Computed values

tetragonal CsAuI3 perovskite, cell and ions relaxed in r2SCAN+rVV10 / TASK / computed band gap 0.62 eV; vs experimental value: band gap = 1.31 eV (mixed-valence double perovskite, direct)